First-principles data

Task: estimate the rev-vdW-DF2//r2SCAN+rVV10 result for the reaction O-H* + Sb(OEt)3 → O-Sb(OEt)2* + EtOH (first ligand exchange) on hydroxylated monoclinic HfO2(-111), with 2.3 terminal OH and 2.3 bridging OH per nm² (1.31 nm² cell) (remark: not checked against measurements).
Answer: reaction energy at the most stable site found, from separated reactants to separated products -1.52 eV

Q: What does rev-vdW-DF2 give for an ordered monolayer of the amine C12H27N (R-NH2 → RNH2*, R = dodecyl) on unpassivated (0001) face of hexagonal La2O3 (Γ = 3.74 molecules nm⁻², 2/cell) (remark: not checked against measurements)?
A: The monolayer formation energy per molecule from the uncoated substrate and the vapor (negative values favorable) is -1.64 eV and the area-normalised energy of reaction between the uncoated substrate and the vapour (negative when exothermic) is -6.1 eV/nm².

Q: What does HISS give for a vacancy–P defect pair (V_{Si}–P_{Si}) in alpha-quartz silicon(IV) oxide (M_tot = 1 μ_B at q = 0, M_tot = 0 μ_B at q = -1, metastable state at q = 0) (remark: the carrier changes its orbital on the way; such barriers missed their lab check, and real ones can be far lower)?
A: The Eb,n (classical, CC diagram, q = 0 before capture) is 2.32 eV and the Marcus activation energy for hole capture by the defect in charge state -1 is 0.11 eV.

Q: What does r2SCAN-D4/SMD//B3LYP-D4 give for the hydrolysis of the Si-P bond of SiF3-PH2 (a cluster model of phosphorus-doped silicon) in aqueous solution (3 additional explicit water molecules, pure water, associative mechanism) (remark: this method missed its lab check)?
A: The largest free energy barrier at 25 °C measured from the reactants or any preceding minimum is 26.9 kJ mol⁻¹ and the log10 k (Eyring, per bond, k in s⁻¹, 25 °C, pure water) is 8.1.

Task: estimate the HSE06 result for a vacancy–Ga defect pair (V_{Al}–Ga_{Al}) in corundum (aluminum(III) oxide) (charge 0, spin 3/2, about C1 symmetry, nucleus: O with 2 Al at 1.87 to 1.93 Å and 1 Ga at 2.03 Å, with the most spin) (remark: a state with opposed spins is lower; the ground state is unsure).
Answer: smallest-magnitude principal value of the ¹⁷O hyperfine tensor 24.2 MHz, intermediate-magnitude principal value of the ¹⁷O hyperfine tensor 24.8 MHz, ¹⁷O principal hyperfine coupling constant (largest in magnitude) -96.9 MHz and core contribution to the ¹⁷O Fermi contact term 34.1 MHz

Q: What does HSE06 give for a La–F defect pair (La_{Zr}–F_{O}) in zircon-type ZrSiO4 (charge -1, spin 1/2, about Cs symmetry, nucleus: O with 1 Si at 1.60 Å and 2 Zr at 2.14 to 2.21 Å, 2.14 Å from the atom with the most spin) (remark: this charge is never the stable one)?
A: The smallest-magnitude principal value of the ¹⁷O hyperfine tensor is 1.87 MHz, the intermediate-magnitude principal value of the ¹⁷O hyperfine tensor is 8.90 MHz, the ¹⁷O principal hyperfine coupling constant (largest in magnitude) is 9.25 MHz and the core contribution to the ¹⁷O Fermi contact term is 0.98 MHz.

Task: estimate the PBEsol at r2SCAN's lattice result for Mg on Sc's site next to N on O's site in cubic Sc2O3 (space group Ia-3) (charge 0, C1 symmetry).
Answer: bond length r(N–O) in the defect centre 1.533 angstrom and average Mg–O bond length over 2 bonds to the defect Mg 2.021 angstrom

Q: What does r2SCAN + one-dimensional multiphonon theory with HSE06 coupling give for a Hg substitutional on Ti in rutile titanium(IV) oxide (space group P4_2/mnm, tetragonal) (net spin moment: 1 μB for charge +1, 0 μB for charge 0) (remark: one charge is never the lowest (negative U); depends on the cell's size; other routes probably dominate; such values missed their lab check badly, and real capture can be far faster)?
A: The electron-capture cross section of the +1 charge state at room temperature, direct multiphonon process is 3.4e-18 cm².

Q: What does PBE0-D3(BJ)/SMD//B3LYP-D4 give for Zr(OH)F2–OZr(OH)3 + H3O⁺(aq) (Zr–O acid hydrolysis, ZrO2 cluster model) (hydrolysis reaction, 3 additional explicit waters, etchant concentration 1 mol/L) (remark: this method missed its lab check; includes the metal's uptake of water; the metal may hold too few waters; forms with a further bridge, which can be much lower, were left out)?
A: The free energy of the pre-reaction complex with respect to the isolated reactants at 25 °C is -90.5 kJ mol⁻¹, the free energy change from the separate reactants to the Zr-O bond-breaking transition state at 25 °C is -40.2 kJ mol⁻¹ and the Gibbs free energy of the product complex relative to the separated reactants at 25 °C is -66.0 kJ mol⁻¹.

Q: What does ωB97M-V/C-PCM//B3LYP-D4 give for HF-induced Ge–O bond scission in GeF3-OSi(OH)3 (a cluster representing germanium silicate) in water (extra explicit waters: 3, etchant: 1 M, mechanism: associative) (remark: this method missed its lab check)?
A: The largest free energy barrier at 25 °C measured from the reactants or any preceding minimum is 49.8 kJ mol⁻¹ and the log10 of the Eyring rate constant per bond (s⁻¹) at 25 °C and 1 M etchant is 4.1.

Task: estimate the r2SCAN result for the (110) surface plane of cubic ScN (scandium(III) nitride) (space group Fm-3m, cubic) (slab thickness 15.9 Å, 1×1 surface unit cell, geometry optimized, interplanar distance at the cut 1.59 Å, mixed Sc/N termination on both faces, uppermost N atom).
Answer: vertical shift from the bulk lattice site (positive towards the vacuum) -0.10 angstrom, magnitude of the lateral shift from the unrelaxed bulk position 0.00 angstrom, Bader charge -1.80 e and d_min(N-Sc) 2.108 angstrom

Q: What does transition-state theory on r2SCAN+rVV10 give for Ni/Al(111) (single adatom, B step, triangular microfacet) (remark: this method missed its lab check on barriers; the adatom is metastable, as it's lower once it enters or rearranges the surface)?
A: The jump rate per path parallel to the step at its foot, 25 °C is 1400 s⁻¹, the jump rate per path parallel to the step at its foot, 100 °C is 110000 s⁻¹, the jump rate per path parallel to the step at its foot, 250 °C is 1.6e+07 s⁻¹ and the jump rate per path parallel to the step at its foot, 400 °C is 2.6e+08 s⁻¹.